Simulation summary

| Compound | Case | Functional | Distance from the Si antisite atom to the nearest Ni atom [Å] | Shortest Si-Si bond length at the antisite atom [Å] | Bader charge of the Si antisite [e] | Voronoi volume of the Si antisite [Å^3] |
|---|---|---|---|---|---|---|
| Si substitution for Ni at the (110) TB in MnP-type NiSi | lowest-energy configuration, 0.68 nm² per antisite atom | DFT (r2SCAN) | 2.41 | 2.43 | 0.04 | 12.5 |